Simulation summary

Calculations on Li2InAlS4 (space group I-4) (wavelength: 2090) with crystal optics for second-harmonic generation (r²SCAN+rVV10's bands, shifted to HSE06's gap) yield a Δn(2090 nm) of 0.045 and a shortest phase-matching SHG output wavelength of 633 nm. With crystal optics for second-harmonic generation (r²SCAN+rVV10's bands, shifted to HSE06's gap), we obtain for defect chalcopyrite HgAl2S4 (wavelength: 2090) a Δn(2090 nm) of 0.076 and a shortest phase-matching SHG output wavelength of 584 nm.